Simulation summary

At the r2SCAN+rVV10 level, two MoSSe layers sliding from AbA BcB to AbA CaC stacking, the top one Se-Mo-S and the bottom one S-Mo-Se from below (under a vertical pressure of 8 GPa, sites lettered from the bottom, anions in capitals) (remark: not checked against measurements) shows a Frenkel-Kontorova shear soliton energy of 1.728 eV/nm, a tensile domain wall energy (Frenkel-Kontorova model) of 2.799 eV/nm and a domain wall (DW) width (tensile type, Frenkel-Kontorova estimate) of 3.40 nm. At the B3LYP-D4/C-PCM level, aqueous-phase oxidation by the ClO⁻ anion of the Si–H bond in SiGe modeled as a SiH(GeH₃)₂–H cluster (3 further explicit waters, etchant at 1 mol/L, multistep oxidation) (remark: this method missed its lab check; only the oxidant's O transfer was searched, and its Cl transfer may be much faster) shows a G(top) − G(bottom) at 25 °C for the two points that set the ωB97M-V barrier of 76.8 kJ/mol. According to r2SCAN+rVV10, the reaction O-H* + RuCp2 → O-Ru(C5H5)* + CpH (first ligand exchange) on hydroxylated monoclinic HfO₂(-111) with 2.3 terminal and 2.3 bridging OH/nm² (1.31 nm² cell) (remark: this method missed its lab check on barriers; the path ends above the lowest product, and the step's own rise may be far lower; the reference surface relaxed to a lower form) has an overall barrier height, largest energy difference between any state and a later, higher one, counting desorption of 2.96 eV. At the HSE06 on r2SCAN geometries level, an O atom (bonded to 2 In and 2 Ga at 1.85 to 2.31 Å) in In-Ga-O in the amorphous phase (In:Ga at. ratio 1:1) (defect-free, quenched sample 8) (remark: such values missed their lab check; a learned potential made the glass) shows a C_Q(¹⁷O) of -1.65 MHz. According to HSE06 on r2SCAN geometries, an In atom (bonded to 6 O at 2.10 to 2.39 Å) in In-Ga-O in the amorphous phase (In:Ga at. ratio 3:1) (defect-free, quenched sample 7) (remark: such values missed their lab check, which had only other elements; a learned potential made the glass) has a nuclear quadrupole interaction constant C_Q(¹¹⁵In) of -165 MHz. According to HSE06 ΔSCF, a Ge atom (bonded to 2 Si at 2.41 to 2.53 Å and 1 Ge at 2.45 Å; 2.1 Å from the defect's centre; 6.3 Å into the Si0.5Ge0.5 from the interface) at a Ge vacancy (charge 0; 7.8 Å into the Si0.5Ge0.5 from the interface) in a stack of pseudomorphic Si0.5Ge0.5 on Si(001) (remark: atoms' shifts narrowly missed their lab check; one small model of the interface) has a ΔBE (Ge 2p, same atom, with defect minus without) of -0.11 eV. At the rev-vdW-DF2 level, the band of the O-H stretch of OH bonded to Si (3 modes per cell) at the reacting site before the step O-H* + MoO2Cl2 → O-MoO2Cl* + HCl on Si₀.₅Ge₀.₅(100) with OH bonded to each dimer's Si and H bonded to its Ge, alternating from side to side along the dimer row (1.2 nm² cell) (remark: one random arrangement of the alloy) shows a mean bond length ⟨r⟩ of the stretching bonds of 0.973 angstrom. According to harmonic transition-state theory on rev-vdW-DF2, WO₂F₂* → WO₂F* + F* on O-precovered, Si-terminated tetragonal WSi₂(112) (4.8 O/nm²) (1.24 nm² cell) (remark: this method missed its lab check on clean surfaces' barriers; the surface itself rearranges; the barrier may be too high, as the path starts above the reactants' lowest state; the saddle has no imaginary mode on a rigid slab) has a log10 of the forward rate constant in s⁻¹ at 200 °C of 8.3, a log10 of the forward rate constant in s⁻¹ at 300 °C of 9.1, a log10 of the forward rate constant in s⁻¹ at 400 °C of 9.6 and a log10(k_rev/s⁻¹) at 300 °C, per site at unit coverages of 4.6. According to DD-r2SCAN, a Co_{Sn} center in tetragonal rutile tin dioxide (in its lowest form at each charge) (remark: the spin is unsure; not checked against measurements) has a (1+/0) charge transition level above the VBM of 0.51 eV, a dε(+1/0)/dP, referenced to the VBM of -1 meV/GPa and a pressure coefficient of the depth of the (+1/0) charge transition level below the conduction band edge of 55 meV/GPa. At the r2SCAN level, Ce-substituted In₂O₃ (Ia-3, 6.25% of the In sublattice, dopant concentration 1.9×10²¹ cm⁻³) (periodic array of neutral dopants, site beside 6 O, at the undoped r2SCAN lattice, site symmetry 2, no spin-orbit coupling) (remark: not checked against measurements; another form is close in energy, and other methods may prefer it; dopant states pin the Fermi level, so the carrier count is an estimate) shows a doping-induced shift of the lowest level of the split valence band edge (majority spin) of -0.177 eV, a spectral wt. (lowest VB-edge sublevel, maj. spin) of 14 %, a shift of the second-lowest majority-spin VBM-derived level upon doping of -0.120 eV, a spectral weight of the 2nd-lowest sublevel of the split VB edge for majority spin of 24 %, a shift on doping of the third level from the bottom of the split valence band edge, spin majority of -0.032 eV and a spectral weight of level 3 (third-lowest in energy) of the split valence band edge, majority spin of 56 %. At the PBEsol on r2SCAN+rVV10 geometries level, a shorted capacitor of tetragonal (P4mm) PbZr0.5Ti0.5O3 (001) between V(001) electrodes (17 cation planes thick, ending in (Zr,Ti)O2, ordered alloy, bcc V strained to fit the film, abrupt single-domain model) (remark: the same calculation in r2SCAN+rVV10 missed its lab check; the electrode is strained by up to 5.3%; carriers spilled into the film in r2SCAN+rVV10, so barriers and fields reflect a pinned band edge, not the interface; electrons in the film probably pin an interface's barrier; includes any change in the interface's bonding) shows an n-type SBH difference between polarization states (away from minus toward the electrode) of 0.23 eV. At the RPBE on r2SCAN geometries level, a Fe_{B} center in tantalum diboride (TaB₂) (space group No. 191) (remark: not checked against measurements) shows a dissolution energy of Fe with elemental bulk Fe and B as reference states of 0.18 eV. According to r2SCAN+rVV10, a cluster of 4 Mn atoms on the bare InP(110) surface (remark: this method missed its lab check; reactions weren't searched for, so a lower one may exist) has a relative energy of the surface-bond-cleaving geometry versus the lowest-lying intact geometry of -0.79 eV. At the HSE06 on r2SCAN geometries level, an O atom (bonded to 4 In; 3.57 Å from the defect) at an O vacancy holding one H (charge +1; as H on metal; the missing O was bonded to 4 In; nearest metals In at 1.9 Å, In at 2.4 Å, In at 2.4 Å, In at 2.8 Å and Zn at 3.5 Å) in In-Zn-O in the amorphous phase (In:Zn at. ratio 2:1) (remark: such values missed their lab check; a learned potential made the glass) shows a C_Q(¹⁷O) of -1.75 MHz. According to r2SCAN+rVV10, the band of the torsion of CH3 bonded to Al (one mode per cell) at the reacting site after the step O-SiMe3* + Al2Me6 → O-Al2Me5* + SiMe4 (earlier: SiMe3(NMe2) binds at O-H and loses NMe2 as HNMe2) on hydroxylated α-Al2O3(0001), with 15.3 bridging OH per nm² (1.4 nm² cell) (remark: the product may have lower forms; less sure, as it couples to atoms that were held) has a relative weight of the specified vibration in the band of 65 %. At the RPBE on rescaled r2SCAN geometries level, Heᵢ diffusion in rhodium silicide (RhSi) (space group No. 62) (on the way He takes a site of Si and pushes that atom out) (remark: not checked against measurements) shows a [010] migration barrier ΔE_mig without zero-point vibrational energy (ZPVE) of 0.84 eV and an E_m along [010] (incl. r2SCAN ZPE) of 0.78 eV.